{"compound": "C10H12CuN4O4", "space_group": "P21/c", "method": "r2SCAN+rVV10", "incompressibility [GPa]": 18}